DFT results

- TiFeIrIn in F-43m: SOGGA (remark: without LO-TO splitting) highest zone-center phonon frequency 233 cm⁻¹
- Al₃AsSb₂ in P-4m2: r2SCAN formation energy -0.36 eV per atom